{"formula": "ordered AlP0.4As0.6", "sg": "R3m", "case": "V_P^{0} defect (site 2 of 2), 40 atoms/cell", "xc": "DFT (PBEsol)", "remark": "doubtful: the moment doesn't fit the electron count, so bands are partly filled on this k-mesh", "total spin moment per cell [μ_B]": 0.778, "largest local spin magnetic moment μ_spin [μ_B]": 0.048}
{"formula": "ordered Na0.25Li1.75O", "sg": "P-43m", "case": "Cd_Na defect, sublattice concentration 1/4", "xc": "PBE+D3", "total spin moment per cell [μ_B]": 1, "largest local spin magnetic moment μ_spin [μ_B]": 0.504}
{"formula": "In3Al5P8", "sg": "Cm", "case": "neutral Al-on-P antisite (site 7 of 8), 32-atom cell", "xc": "DFT (r2SCAN)", "remark": "doubtful", "total spin moment per cell [μ_B]": 0.222, "largest local spin magnetic moment μ_spin [μ_B]": 0.028}
{"formula": "ordered Ge0.5Sn0.5Si2N4", "sg": "P1", "case": "Al_Si defect (site 4 of 4), sublattice concentration 1/8", "xc": "RPBE", "total spin moment per cell [μ_B]": 0.999, "largest local spin magnetic moment μ_spin [μ_B]": 0.148}
{"formula": "Sn2Ge5Si5", "sg": "P3m1", "case": "V_Ge^{0} defect (site 5 of 5), 36 atoms/cell", "xc": "DFT (PBE)", "remark": "doubtful: the moment doesn't fit the electron count, so bands are partly filled on this k-mesh", "total spin moment per cell [μ_B]": 0.667, "largest local spin magnetic moment μ_spin [μ_B]": 0.056}
{"formula": "GeSb2Se4", "case": "As_Se defect (next to 3 Sb) in a sheet, +2.4% in-plane biaxial strain, 6.25% As doping", "xc": "DFT (LDA)", "remark": "doubtful", "total spin moment per cell [μ_B]": 0.059, "largest local spin magnetic moment μ_spin [μ_B]": 0.005}
{"formula": "Ge2SiN4", "sg": "Cc", "case": "neutral Si vacancy, 28-atom cell", "xc": "DFT (LDA)", "total spin moment per cell [μ_B]": 4, "largest local spin magnetic moment μ_spin [μ_B]": 0.760}
{"formula": "Li2VAlO4", "sg": "Pmmn", "case": "neutral vanadium-on-Li antisite defect, 32 atoms/cell", "xc": "r²SCAN+rVV10", "total spin moment per cell [μ_B]": 10, "largest local spin magnetic moment μ_spin [μ_B]": 1.738}